## Hf2SSe3 in C2/m, sheet, 3 layers
PBE+D3(BJ) results
cleaving energy: 0.4 J/m2